- Ge2SiN4 (#6), Al incorporated on the Ge sublattice (Al_Ge) (site 3 of 4), substituted fraction x = 1/12: LDA (remark: doubtful) net spin moment of the cell 0.298 μB, largest spin moment on one atom 0.126 μB